formula; symmetry; case; method; remark; result
trimolybdenum silicide; No. 223; Cr3Si-type crystal, [100] tensile test, cell otherwise free to relax; DFT (r2SCAN); past the first instability in r2SCAN; "volumetric strain at a tensile strain of 20% 11.4 %; volumetric strain at a tensile strain of 22.5% 12.9 %; volumetric strain at a tensile strain of 25% 14.5 %; volumetric strain at a tensile strain of 27.5% 15.9 %; volumetric strain at a tensile strain of 30% 17.5 %; volumetric strain at a tensile strain of 32.5% 19.1 %"
tantalum trialuminide; No. 139; D022 structure, [111] tensile loading, all other stress components relaxed to zero; DFT (r2SCAN); past the first instability in r2SCAN; volumetric strain at a tensile strain of 30% 18.2 %
niobium trialuminide; No. 139; D022, uniaxial [001] tension under a fixed hydrostatic pressure of 4 GPa, all other stress components relaxed, stress and strain taken as increments from the hydrostatic state; DFT (r2SCAN); past the first instability in r2SCAN; volumetric strain at a tensile strain of 32.5% 26.7 %
aluminum nitride; No. 216; tensile axis ∥ [100], all other σij = 0; DFT (r2SCAN); past the first instability in r2SCAN; "volumetric strain at a tensile strain of 22.5% 12.1 %; volumetric strain at a tensile strain of 25% 14.2 %; volumetric strain at a tensile strain of 27.5% 16.2 %; volumetric strain at a tensile strain of 30% 18.5 %; volumetric strain at a tensile strain of 32.5% 21.0 %; volumetric strain at a tensile strain of 35% 23.6 %"
rhodium aluminide; No. 221; tensile axis ∥ [111], all other σij = 0; DFT (r2SCAN); -; volumetric strain at a tensile strain of 15% 6.8 %
tantalum carbide; No. 225; tensile axis ∥ [110], all other σij = 0; DFT (r2SCAN); past the first instability in r2SCAN; "volumetric strain at a tensile strain of 40% 21.2 %; volumetric strain at a tensile strain of 42.5% 22.8 %; volumetric strain at a tensile strain of 45% 24.2 %"
tin dioxide; No. 136; rutile-type structure, shear on (010) along [001], other stresses relaxed; DFT (r2SCAN); -; "volumetric strain at a shear strain of 21% 0.8 %; volumetric strain at a shear strain of 24.5% 0.8 %; volumetric strain at a shear strain of 28% 0.7 %; volumetric strain at a shear strain of 31.5% 0.7 %; volumetric strain at a shear strain of 35% 0.7 %; volumetric strain at a shear strain of 38.5% 1.1 %"
CdTe; F-43m; in shear on (001) along [110], other stresses relaxed; DFT (r2SCAN); -; "volumetric strain at a shear strain of 1.4% 0.0 %; volumetric strain at a shear strain of 3.5% 0.0 %; volumetric strain at a shear strain of 7% -0.1 %; volumetric strain at a shear strain of 10.5% -0.3 %; volumetric strain at a shear strain of 14% -0.6 %; volumetric strain at a shear strain of 17.5% -1.0 %"